r²SCAN gives B-doped Σ3 (112)[11̄0] symmetric tilt grain boundary of fcc Cu (most stable solute configuration, Γ = 1/0.63 atoms/nm²) a shortest B-Cu distance from the solute of 2.03 angstrom, a Bader charge of solute B of -0.32 e and a Voronoi volume of the B solute of 7.6 Å3.

r²SCAN gives B at the Cu(111)/β-Si₃N₄(0001) coincidence interface (most favorable segregation site, 1 solute per 0.50 nm², supercell with 9:1 surface cells, rotation angle 0°, in-plane strains in Si₃N₄ of -0.3% and -0.3%) (remark: an idealized interface, with no sites tried inside the Si3N4) a shortest B-Cu distance from the solute of 1.99 angstrom, a shortest B-Si distance from the solute of 2.09 angstrom, a Bader charge of solute B of -0.72 e and a Voronoi volume of the B solute of 9.5 Å3.